First-principles data

[PBEsol] Ge9Si5 (Cm, no. 8), Vac_Si^0 (site 4 of 5), 42-atom supercell, Si-rich conditions (remark: doubtful): formation energy E_f = 2.99 eV
[mBEEF] Ge2PdY3Zn3 (P31m, no. 157), Vac_Y^0, 54-atom cell, μi = μi(pure element) (remark: doubtful: it includes the strain energy of another functional's geometry): formation energy E_f = 3.62 eV
[r2SCAN+SOC] CGe7Si4 (Cm, no. 8), Ge_Si^0 (site 4 of 4), 36-atom cell, μi = μi(pure element) (remark: doubtful: it includes the strain energy of another functional's geometry): formation energy E_f = 0.00 eV
[HSE06] MgS3Zn2 (P6_3mc, no. 186), Mg_i^0, 36-atom cell, μi = μi(pure element) (remark: doubtful: it includes the strain energy of another functional's geometry): formation energy E_f = 2.46 eV